DFT results

tetragonal MgSb<sub>2</sub>Sn in I-42d, (110) surface plane, slab thickness = 6.9 Å by DFT (LDA) => theoretical band gap E<sub>g</sub> 0.22 eV